First-principles data

- clean Mo(110), surface Mo atom (bonded to 10 Mo, and to N of the adsorbate; 0.1 Å above the adsorbate-free surface's top heavy atom; one of 4 alike) beside the adsorbed product of the step Ti(NMe2)4 → Ti(NMe2)3* + NMe2*, adsorbed at an areal density of 0.89/nm²: RPBE ΔSCF on r2SCAN+rVV10 geometries (remark: its lab check passed, but had no case like this; the product may have lower forms) Mo 3d5/2 XPS peak position on a Fermi-referenced binding-energy scale calibrated with one measured line 227.74 eV, Mo 3d5/2 CLS relative to the substrate component -0.16 eV